Simulation summary

crystal & space group & case & theory & remark & me* [m₀] \\
\hline
AlNbO₆Pb₂ & Pmm2, #25 & - & DFT (LDA) & doubtful & 0.77 \\
Pb4SSe2Te & C2/m & +2% uniaxial strain along [010], other dimensions held & DFT-PBE & - & 0.13 \\
ZnSnO3 & R3c & -3.6% biaxial strain in the (0001) plane & DFT-PBE & - & 0.19 \\
LuO₉Ta₃ & P2₁/m, #11 & biaxial ε∥ = -2.25%, (100) plane & DFT-PBEsol & doubtful & 1.62 \\